Simulation summary

Formula	Symmetry	Theory	Result
rhombohedral ordered Ga$_{0.5}$Al$_{0.5}$Sb	R3m, no. 160	PBE0@PBE	calculated bandgap energy 1.10 eV
tetragonal ordered Cd$_{0.5}$Zn$_{0.5}$Te	I$\bar{4}$2d, no. 122	PBE	a 6.413 Å; lattice parameter c 12.71 Å; crystal density 5.500 g cm⁻³; average nearest-neighbor distance 2.728 Å
ScNb3	P2/m	PBEsol	crystal density 7.326 g cm⁻³; average nearest-neighbor distance 2.811 Å; a 2.844 Å; unit-cell parameter b 4.654 Å; lattice parameter c 5.618 Å; β (conventional cell) 99.34 °
hexagonal HfHgGa	P$\bar{6}$m2, no. 187	PBE	calculated bandgap energy 0.00 eV